We ran DFT-LDA on perovskite SrTiO3 with 1 Sr replaced by Ba in a supercell of 4 formula units (stress-free, space group Pmm2, pseudocubic axes a ≤ b ≤ c) (remark: not checked against measurements; a lower form of the perovskite cell exists; its symmetry isn't settled; omits the quantum motion that keeps real SrTiO3 non-polar; includes local shifts around the defects) and found that its avg. Ti polar shift ∥ a is 0.000 Å, its mean Ti polar displacement ⟨u_b⟩ is 0.042 Å and its avg. Ti polar shift ∥ c is 0.042 Å.

We ran scalar-relativistic r²SCAN on an isolated pair of neutral Sb and Xe atoms (lowest electronic state found, head-on collision, by centre-of-mass energy) (remark: not checked against measurements) and found that its closest-approach distance at 1000 eV is 0.746 Å and its closest-approach distance at 3000 eV is 0.535 Å.

When Ti in place of one Ir atom 4.4 Å below the Al/Ir-terminated IrAl(110) surface is calculated with rev-vdW-DF2 (remark: this method missed its lab check on pure metals), the formation energy of substitutional Ti on the Ir site (referenced to the elemental solids) is 1.54 eV.

When the gas-phase protolysis ZrCl4 + N2H4 → Zr(NH2NH)Cl3 + HCl is calculated with r²SCAN-D4//ωB97X-D3(BJ) (remark: the same calculation in ωB97M-V missed its lab check on transition metals' reaction enthalpies), the ΔH_r(T = 298 K) is 18.9 kJ/mol.

We ran GGA-PBEsol on an N vacancy in a TiN(001)/amorphous ZrO2/TiN(001) stack (4.2 Å deep in the electrode from interface 1, site with 6 Ti nearest neighbours, areal density 8.6×10¹³ cm⁻²) (remark: one site in one model; the oxide holds a little charge at the Fermi level; only its sign was checked against measurements) and found that its change in electron barrier height, ΔΦ_B,n (positive = higher EWF) is -0.02 eV.

When Ta(HI)(NH)I2* → Ta(NH)I2* + HI* on the N-terminated ε-TaN(10-11) surface is calculated with harmonic transition-state theory on rev-vdW-DF2 (remark: this method missed its lab check on barriers; only an estimate, as no saddle converged), the log10 of the forward rate constant in s⁻¹ at 200 °C is 10.9, the log10 of the forward rate constant in s⁻¹ at 300 °C is 11.2, the log10 of the forward rate constant in s⁻¹ at 400 °C is 11.4 and the base-10 logarithm of the per-site reverse rate constant in s⁻¹ at 300 °C and unit coverages is 3.5.

When the reaction Ru(acac)2(CO)2(g) + AlCl3(g) + 5/2 H2(g) → RuAl(s) + 2 CH3CCC(CH3)O(g) + 2 CO(g) + 3 HCl(g) + 2 H2O(g) (acac: acetylacetonate) is calculated with rev-vdW-DF2 (remark: this method missed its lab check, putting depositions too far uphill), the E_elec(products) − E_elec(reactants) is 7.76 eV, the free energy of reaction, ΔG_r, at 200 °C and a partial pressure of 1 bar for each gas is 3.73 eV, the free energy of reaction, ΔG_r, at 300 °C and a partial pressure of 1 bar for each gas is 2.92 eV and the free energy of reaction, ΔG_r, at 400 °C and a partial pressure of 1 bar for each gas is 2.11 eV.

When wz-GaN with a cation-site Gd concentration of 41.7% (σ = 0, monodomain, single SQS configuration, Ga28Gd20N48) is calculated with r²SCAN+rVV10, the clamped-ion piezoelectric constant e33 is -0.85 C/m2, the internal-strain term of e33 is 2.52 C/m2 and the elastic stiffness coefficient C33, clamped-ion contribution is 311 GPa.

We ran RPBE//rev-vdW-DF2 on AlF adsorbed on Al/Co-terminated CoAl(110) (in-plane cell area 0.91 nm²) (remark: not checked against measurements) and found that its ΔE_ads per adsorbate (mean, 1.1 nm^-2, negative = exothermic) is -2.55 eV, its ΔE_ads per adsorbate (mean, 6.6 nm^-2, negative = exothermic) is -2.51 eV, its ΔE_ads per adsorbate (mean, 8.8 nm^-2, negative = exothermic) is -2.51 eV, its ΔE_ads per adsorbate (mean, 9.9 nm^-2, negative = exothermic) is -2.41 eV, its ΔE_ads per adsorbate (mean, 11.0 nm^-2, negative = exothermic) is -2.27 eV and its ΔE_ads per adsorbate (mean, 12.1 nm^-2, negative = exothermic) is -2.09 eV.

When the TiSi(210) surface reaction CCHCHCHCHC* → CCHCHCHCC* + H* (Si-terminated slab, cell edges b < c < a) is calculated with harmonic transition-state theory on optB88-vdW//rev-vdW-DF2 (remark: the same calculation in rev-vdW-DF2 missed its lab check on barriers), the log10 of the forward rate constant in s⁻¹ at 200 °C is 0.0, the log10 of the forward rate constant in s⁻¹ at 300 °C is 2.3, the log10 of the forward rate constant in s⁻¹ at 400 °C is 4.0 and the base-10 logarithm of the per-site reverse rate constant in s⁻¹ at 300 °C and unit coverages is 5.8.

We ran ωB97M-V//ωB97X-D3(BJ) on the gas-phase ion-pair formation e⁻ + SiMe(CF3) → Si(CF3)⁺ (rearranged) + CH3⁻ + e⁻ (remark: not checked against measurements) and found that its thermodynamic energy threshold E_thr at 0 K is 9.68 eV.

We ran LAK ΔSCF on r²SCAN geometries on an O atom (neighbours In at 2.10 Å (which has 5 O), In at 2.19 Å (5 O), In at 2.20 Å (6 O), In at 2.22 Å (6 O)) in a-InGaZnO (In:Ga:Zn = 3:1:2) (non-defective cell, melt-quench realization 1) (remark: not checked against measurements; a learned potential made the glass) and found that its O 1s core-level shift (CLS) from the mean O binding energy in the pristine film is 0.25 eV.

We ran ωB97M-V//r²SCAN+rVV10 on the reaction GeH4 → GeH3* + H* (with the H going to the surface's N, opening one of the surface's Si-N bonds) on non-crystalline Si3N4 with 4.3 surface NH2 and 4.3 surface NH per square nanometer (A = 1.16 nm² per cell) (remark: r2SCAN+rVV10 missed its lab check on barriers; its edge-sharing tetrahedra may be unusually reactive; one patch of a glass that a learned potential made; the slab has a lower form) and found that its activation energy from the adsorbed state is 1.25 eV and its E_TS relative to the separated reactants is 0.86 eV.

We ran r²SCAN on r²SCAN+rVV10 geometries on anatase TiO2 (100) (bulk I41/amd, free-standing slab, 8 cation layers) (2×1 cell of area 72 Å², 4 O on each side replaced one-for-one with NH) (remark: not checked against measurements) and found that its surface energy (mean of both faces, relative to the crystal and free NH3 and H2O at 0 K) is 1.64 J/m2 and its energy of reaction of the bare film with NH3 to release H2O, per O replaced by NH (exothermic if negative) is 0.961 eV.

When a Ni atom occupying an In lattice site in wurtzite InN is calculated with r²SCAN, the d_NN(Ni–N) at q = +3 is 1.66 Å, the displacement of Ni from the lattice site in charge state +3 is 0.57 Å, the d_NN(Ni–N) at q = 0 is 1.96 Å and the displacement of Ni from the lattice site in charge state 0 is 0.01 Å.

We ran HSE on Li on Zn's site next to Si on Ga's site in InGaZnO4 (space group P2/m) (with its cations ordered, in its lowest form at each charge) (remark: not checked against measurements) and found that its trap level E_t − E_v (+/0) is 0.44 eV, its pressure coefficient of the (+1/0) transition level relative to the valence band maximum is -23 meV/GPa and its pressure coefficient of E_C − ε(+1/0) is 46 meV/GPa.

When the gas-phase dissociation BMe2(SiCl3) → BMe2 + SiCl3 is calculated with PBE0-D3(BJ)//ωB97X-D3(BJ) (remark: not checked against measurements), the BDE(0 K) is 3.70 eV.

We ran PBE0-D3(BJ)//ωB97X-D3(BJ) on gaseous Mn(allyl)2 (name: bis(allyl)manganese) (remark: a ground state's spin is unsure) and found that its electronic energy of the sextet state with respect to the quartet state is 0.04 eV.

When a native C interstitial in 4H-SiC (4H polytype, charge -1, spin 1/2, about Cs symmetry, nucleus: C with 1 C at 1.43 Å and 3 Si at 1.78 to 2.03 Å, part of the defect, 1.43 Å from the atom with the most spin) is calculated with DD-PBE0 on HSE06 geometries, the isotropic ¹³C hyperfine coupling constant is -6.39 MHz, the dipolar part of the ¹³C hyperfine interaction, (A∥ − A_iso)/2 is 11.3 MHz and the atomic spin population (Voronoi partitioning) is 0.090 electrons.

When the gas-phase dissociation Te(vinyl)Cl⁻ → Te(vinyl)⁻ + Cl is calculated with ωB97M-V//ωB97X-D3(BJ) (remark: not checked against measurements), the D(0 K) is 2.31 eV.

When N-covered NiAl(110) at a coverage of 4.3 N atoms/nm², starting from the clean surface (surface area of 0.92 nm² per cell) is calculated with r²SCAN+rVV10 (remark: a rebuilt layer, which a real surface needn't reach; from a provisional projection), the arithmetic mean of the N-Al ICOHP over added N atoms bonded to 3 Al is -6.25 eV and the mean N-Al bond order (ICOBI) for added N bonded to 3 Al is 0.77.

When a C atom (bonded to 3 H and N; one of 6 alike) of intact adsorbed ZrCp(NMe2)3 on non-crystalline HfO2 carrying 6.7 OH per nm² of surface (surface concentration Γ = 0.84 nm⁻²) is calculated with r²SCAN on r²SCAN+rVV10 geometries (remark: one small patch, and a learned potential made the glass; a bond of the surface opens), the Bader charge on C in the ground state is 0.44 e, the q_Bader(C) with the core hole (hole charge included) is -0.73 e, the adsorbate Bader electron gain in the core-hole state (overstates charge transfer) is 0.09 and the range of initial-state C 1s core-level shifts among like atoms (max − min) is 0.51 eV.

We ran rev-vdW-DF2//r²SCAN+rVV10 on H2O2 adsorbed on Si0.5Ge0.5(100), with OH on each dimer's Si and H on its Ge, on alternate sides of the row (coverage 0.82 per nm², reacted: split into O (on Si), OH (on Si) and OH2 (with OH from the surface, unbound), 1 O-O and 1 O-H bonds opened) (remark: not checked against measurements; one random arrangement of the alloy; other products may be lower) and found that its energy change on reactive adsorption of the gas-phase molecule (negative if exothermic) is -5.37 eV.

When the gas-phase dissociation SiCpMe2 → SiMe2 + Cp is calculated with PBE0-D3(BJ)//ωB97X-D3(BJ) (remark: not checked against measurements), the BDE(0 K) is 2.16 eV.